Calculated properties

When the dissociation of adsorbed HfNF into adsorbed HfF and N on Hf/N-terminated HfN(100) is calculated with rev-vdW-DF2 (remark: the saddle has no imaginary mode on a rigid slab; the program warned about an electronic state), the Hf-N bond length in the transition state (breaking bond) is 3.23 Å, the net Bader charge of the adsorbate at the transition state is -1.07 e and the ΔE_ZPE‡ for the forward reaction is -0.03 eV.